DFT results

Formula; Space group; Functional; Result
trigonal AlGa2CuO5; P3m1; r²SCAN+rVV10; formation enthalpy -1.94 eV per atom
Mg2SnTe4; I-42m; WC; "hole effective mass (harmonic mean over directions) 0.257 m_0; Hill-averaged Poisson ratio 0.325; longitudinal wave speed cL in a polycrystal 2.844 km/s; vt (polycrystal) 1.449 km/s; elastic Debye temperature θD 148.7 K"
WNb2O6; C222; PBEsol; "mass density 3.964 g cm⁻³; mean nearest-neighbour (NN) spacing 1.880 Å; lattice parameter along the a axis 5.309 Å; b-axis length 10.31 Å; lattice parameter c 7.126 Å; mean Nb-site bond distance (CN = 4) 1.885 Å"
orthorhombic BeHg3S2Se2; Cmm2; r²SCAN; average electron effective mass 0.08 m_0